First-principles data

| crystal | space group | case | theory | remark | result |
|---|---|---|---|---|---|
| bixbyite In2O3 | Ia-3 | Se on O's site, in its lowest form at each charge | DFT-HSE06 | not checked against measurements | formation energy relative to the unstrained crystal at -1.5% hydrostatic volume strain, defect charge 0 293 meV; formation energy relative to the unstrained crystal at +1.5% hydrostatic volume strain, defect charge 0 -287 meV; formation energy relative to the unstrained crystal at -2% biaxial strain in the (001) plane, most stable orientation, defect charge 0 298 meV; formation energy relative to the unstrained crystal at +2% biaxial strain in the (001) plane, most stable orientation, defect charge 0 -461 meV; formation energy at -1% strain under [110] uniaxial stress relative to the unstrained crystal, charge state 0, energetically most favourable orientation 12 meV; formation energy at +1% strain under [110] uniaxial stress relative to the unstrained crystal, charge state 0, energetically most favourable orientation -133 meV |
| α-aluminum oxide | R$\bar{3}$c | Bi incorporated on the Al sublattice, energetically preferred configuration in each charge state | DFT-HSE06 | not checked against measurements | formation energy relative to the unstrained crystal at -1.5% hydrostatic volume strain, defect charge 0 409 meV; formation energy relative to the unstrained crystal at +1.5% hydrostatic volume strain, defect charge 0 -400 meV; strain-induced shift in formation energy under -2% in-plane biaxial strain on (001), charge state q = 0 1132 meV; strain-induced shift in formation energy under +2% in-plane biaxial strain on (001), charge state q = 0 -1059 meV; ΔE$_f$ (q = 0) at -1% strain under uniaxial stress along [100] 192 meV; ΔE$_f$ (q = 0) at +1% strain under uniaxial stress along [100] -192 meV |
| periclase (magnesia) | - | Cr incorporated on the Mg sublattice, energetically preferred configuration in each charge state | DFT-HSE06 | the supercell may bias an open shell's anisotropy; not checked against measurements | formation energy change ΔE$_{form}$ at the VBM for defect charge +2 and a -1.5% hydrostatic change in cell volume 13 meV; formation energy change ΔE$_{form}$ at the VBM for defect charge +2 and a +1.5% hydrostatic change in cell volume -13 meV; formation energy relative to the unstrained crystal at -2% biaxial strain in the (001) plane, most stable orientation, defect charge +2, Fermi energy at the valence band edge 99 meV; formation energy relative to the unstrained crystal at +2% biaxial strain in the (001) plane, most stable orientation, defect charge +2, Fermi energy at the valence band edge 12 meV; ΔE$_{form}$ (-1% strain, uniaxial stress ∥ [110], q = +2, E$_F$ at VBM, most stable orientation) 67 meV; ΔE$_{form}$ (+1% strain, uniaxial stress ∥ [110], q = +2, E$_F$ at VBM, most stable orientation) 83 meV |
| 3C-silicon carbide | F$\bar{4}$3m | Fe incorporated on the Si sublattice, energetically preferred configuration in each charge state | DFT-HSE06 | the spin is unsure; not checked against measurements | formation energy change ΔE$_{form}$ at the VBM for defect charge +1 and a -1.5% hydrostatic change in cell volume 5 meV; formation energy change ΔE$_{form}$ at the VBM for defect charge +1 and a +1.5% hydrostatic change in cell volume -7 meV; formation energy relative to the unstrained crystal at -2% biaxial strain in the (001) plane, most stable orientation, defect charge +1, Fermi energy at the valence band edge 36 meV; formation energy relative to the unstrained crystal at +2% biaxial strain in the (001) plane, most stable orientation, defect charge +1, Fermi energy at the valence band edge 98 meV; ΔE$_{form}$ (-1% strain, uniaxial stress ∥ [110], q = +1, E$_F$ at VBM, most stable orientation) 58 meV; ΔE$_{form}$ (+1% strain, uniaxial stress ∥ [110], q = +1, E$_F$ at VBM, most stable orientation) 29 meV |
| HZO | Pc | defect pair of Al incorporated on the Hf sublattice and F incorporated on the O sublattice, atomically ordered alloy, global-minimum geometry for each charge state q | DFT-HSE06 | the supercell may bias an open shell's anisotropy; not checked against measurements | formation energy change ΔE$_{form}$ at the VBM for defect charge -1 and a -1.5% hydrostatic change in cell volume 14 meV; formation energy change ΔE$_{form}$ at the VBM for defect charge -1 and a +1.5% hydrostatic change in cell volume -23 meV; strain-induced shift in formation energy under +2% in-plane biaxial strain on (001), q = -1, E$_F$ = E$_{VBM}$ -84 meV; change in defect formation energy at -1% strain under uniaxial stress along [100], charge state -1, Fermi level at the VBM -4 meV; change in defect formation energy at +1% strain under uniaxial stress along [100], charge state -1, Fermi level at the VBM -12 meV |
| bcc iron | - | substitutional Zr | RPBE | this method missed its lab check | change in defect formation energy at -1.5% volumetric strain under hydrostatic deformation 186 meV; change in defect formation energy at +1.5% volumetric strain under hydrostatic deformation -180 meV; ΔE$_f$ at -2% biaxial strain in the (110) plane 300 meV; ΔE$_f$ at +2% biaxial strain in the (110) plane -248 meV; ΔE$_f$ at -1% strain under uniaxial stress along [100] 38 meV; ΔE$_f$ at +1% strain under uniaxial stress along [100] -36 meV |
| silicon-I | - | defect pair of substitutional As and an interstitial C atom, energetically preferred configuration in each charge state | DFT-HSE06 | - | formation energy change ΔE$_{form}$ at the VBM for defect charge +1 and a -1.5% hydrostatic change in cell volume 92 meV; formation energy change ΔE$_{form}$ at the VBM for defect charge +1 and a +1.5% hydrostatic change in cell volume -90 meV; formation energy relative to the unstrained crystal at -2% biaxial strain in the (001) plane, most stable orientation, defect charge +1, Fermi energy at the valence band edge -128 meV; formation energy relative to the unstrained crystal at +2% biaxial strain in the (001) plane, most stable orientation, defect charge +1, Fermi energy at the valence band edge -242 meV; ΔE$_{form}$ (-1% strain, uniaxial stress ∥ [110], q = +1, E$_F$ at VBM, most stable orientation) -28 meV; ΔE$_{form}$ (+1% strain, uniaxial stress ∥ [110], q = +1, E$_F$ at VBM, most stable orientation) -60 meV |
| nickel disilicide | Fm$\bar{3}$m | Ge incorporated on the Ni sublattice | DFT-PBEsol | not checked against measurements | change in defect formation energy at -1.5% volumetric strain under hydrostatic deformation 224 meV; change in defect formation energy at +1.5% volumetric strain under hydrostatic deformation -219 meV; ΔE$_f$ at -2% biaxial strain in the (001) plane 307 meV; ΔE$_f$ at +2% biaxial strain in the (001) plane -19 meV; ΔE$_f$ at -1% strain under uniaxial stress along [100] 42 meV; ΔE$_f$ at +1% strain under uniaxial stress along [100] -8 meV |
| alpha-tungsten | - | substitutional Ge | DFT-PBEsol | this method missed its lab check | change in defect formation energy at -1.5% volumetric strain under hydrostatic deformation -46 meV; change in defect formation energy at +1.5% volumetric strain under hydrostatic deformation 37 meV; ΔE$_f$ at -2% biaxial strain in the (110) plane -114 meV; ΔE$_f$ at +2% biaxial strain in the (110) plane 18 meV; ΔE$_f$ at -1% strain under uniaxial stress along [100] -23 meV; ΔE$_f$ at +1% strain under uniaxial stress along [100] 2 meV |
| β-silicon nitride | - | defect pair of a Si-on-N antisite and a vacancy on the N sublattice, energetically preferred configuration in each charge state | DFT-HSE06 | the supercell may bias an open shell's anisotropy; not checked against measurements | formation energy change ΔE$_{form}$ at the VBM for defect charge +1 and a -1.5% hydrostatic change in cell volume 242 meV; formation energy change ΔE$_{form}$ at the VBM for defect charge +1 and a +1.5% hydrostatic change in cell volume -253 meV; strain-induced shift in formation energy under -2% in-plane biaxial strain on (001), q = +1, E$_F$ = E$_{VBM}$ 746 meV; strain-induced shift in formation energy under +2% in-plane biaxial strain on (001), q = +1, E$_F$ = E$_{VBM}$ -880 meV; ΔE$_{form}$ (-1% strain, uniaxial stress ∥ [100], q = +1, E$_F$ at VBM, most stable orientation) 82 meV; ΔE$_{form}$ (+1% strain, uniaxial stress ∥ [100], q = +1, E$_F$ at VBM, most stable orientation) -181 meV |
| IGZO | P2/m | vacancy on the Ga sublattice, ordered cation sublattice, most stable configuration taken separately for each charge state | DFT-HSE06 | not checked against measurements | formation energy change ΔE$_{form}$ at the VBM for defect charge -3 and a -1.5% hydrostatic change in cell volume 66 meV; formation energy change ΔE$_{form}$ at the VBM for defect charge -3 and a +1.5% hydrostatic change in cell volume -101 meV; strain-induced shift in formation energy under -2% in-plane biaxial strain on (001), q = -3, E$_F$ = E$_{VBM}$ 482 meV; strain-induced shift in formation energy under +2% in-plane biaxial strain on (001), q = -3, E$_F$ = E$_{VBM}$ -607 meV; change in defect formation energy at -1% strain under uniaxial stress along [100], charge state -3, Fermi level at the VBM 45 meV; change in defect formation energy at +1% strain under uniaxial stress along [100], charge state -3, Fermi level at the VBM -55 meV |
| beta-gallium(III) oxide | C2/m | Be incorporated on the Ga sublattice, energetically preferred configuration in each charge state | DFT-HSE06 | the supercell may bias an open shell's anisotropy; not checked against measurements | formation energy relative to the unstrained crystal at -1.5% hydrostatic volume strain, defect charge 0 -112 meV; formation energy relative to the unstrained crystal at +1.5% hydrostatic volume strain, defect charge 0 102 meV; strain-induced shift in formation energy under -2% in-plane biaxial strain on (001), charge state q = 0 -286 meV; strain-induced shift in formation energy under +2% in-plane biaxial strain on (001), charge state q = 0 259 meV; ΔE$_f$ (q = 0) at -1% strain under uniaxial stress along [100] -27 meV; ΔE$_f$ (q = 0) at +1% strain under uniaxial stress along [100] 26 meV |
| cobalt | Fm$\bar{3}$m | substitutional Cr | RPBE | this method missed its lab check | change in defect formation energy at -1.5% volumetric strain under hydrostatic deformation 11 meV; change in defect formation energy at +1.5% volumetric strain under hydrostatic deformation -12 meV; ΔE$_f$ at -2% biaxial strain in the (111) plane 22 meV; ΔE$_f$ at +2% biaxial strain in the (111) plane -21 meV; ΔE$_f$ at -1% strain under uniaxial stress along [100] 2 meV; ΔE$_f$ at +1% strain under uniaxial stress along [100] -2 meV |
| rock salt titanium mononitride | Fm$\bar{3}$m | Zn incorporated on the Ti sublattice | DFT-PBEsol | not checked against measurements | change in defect formation energy at -1.5% volumetric strain under hydrostatic deformation 26 meV; change in defect formation energy at +1.5% volumetric strain under hydrostatic deformation -28 meV; ΔE$_f$ at -2% biaxial strain in the (001) plane 34 meV; ΔE$_f$ at +2% biaxial strain in the (001) plane -79 meV; ΔE$_f$ at -1% strain under uniaxial stress along [100] 9 meV; ΔE$_f$ at +1% strain under uniaxial stress along [100] -15 meV |
| monoclinic hafnia | P2$_1$/c | P incorporated on the O sublattice, energetically preferred configuration in each charge state | DFT-HSE06 | not checked against measurements | formation energy change ΔE$_{form}$ at the VBM for defect charge -1 and a -1.5% hydrostatic change in cell volume 101 meV; formation energy change ΔE$_{form}$ at the VBM for defect charge -1 and a +1.5% hydrostatic change in cell volume -102 meV; strain-induced shift in formation energy under -2% in-plane biaxial strain on (001), q = -1, E$_F$ = E$_{VBM}$ 782 meV; strain-induced shift in formation energy under +2% in-plane biaxial strain on (001), q = -1, E$_F$ = E$_{VBM}$ -699 meV; change in defect formation energy at -1% strain under uniaxial stress along [100], charge state -1, Fermi level at the VBM 42 meV; change in defect formation energy at +1% strain under uniaxial stress along [100], charge state -1, Fermi level at the VBM -54 meV |
| diamond-cubic germanium | Fd$\bar{3}$m | substitutional In, energetically preferred configuration in each charge state | DFT-HSE06 | - | formation energy change ΔE$_{form}$ at the VBM for defect charge -1 and a -1.5% hydrostatic change in cell volume 79 meV; formation energy change ΔE$_{form}$ at the VBM for defect charge -1 and a +1.5% hydrostatic change in cell volume -78 meV; strain-induced shift in formation energy under -2% in-plane biaxial strain on (001), q = -1, E$_F$ = E$_{VBM}$ 34 meV; strain-induced shift in formation energy under +2% in-plane biaxial strain on (001), q = -1, E$_F$ = E$_{VBM}$ -316 meV; change in defect formation energy at -1% strain under uniaxial stress along [110], charge state -1, Fermi level at the VBM -35 meV; change in defect formation energy at +1% strain under uniaxial stress along [110], charge state -1, Fermi level at the VBM -77 meV |